DFT results

amorphous SiO2 with 4.1 OH/nm², Mo(CO)6 adsorbed on a full inhibitor layer of butyl(dimethylamino)dimethylsilane (bound by SiMe2(nBu)(NMe2) + H* → SiC6H15* + C2H7N; 2.1 per nm²), less one molecule per cell,, cell footprint 1.45 nm², gas pressure set to 10 Pa; transition-state theory on rev-vdW-DF2//r2SCAN+rVV10 (remark: not checked against measurements; one patch of a glass that a learned potential made; the slab has a lower form; with estimated vibrations); log10 of the equilibrium fractional coverage by the intact molecule, ignoring reactions (250 °C): -8.8